DFT results

configuration 006973 of 3 N and 2 O on Si(001) by PBEsol -> energy from the start 0.61 eV
HfO2: polar orthorhombic HfO2 with 1 Al and 3 H added, and 1 Hf removed, structure be2026 by r2SCAN -> energy from the start -1.14 eV